Calculated properties

AlSrS2F (P4/mmm) / HSE06@PBE / theoretical VBM–CBM gap: 1.2 eV
rhenium ditelluride (P-3m1) / LAK / theoretical VBM–CBM gap: 0.0 eV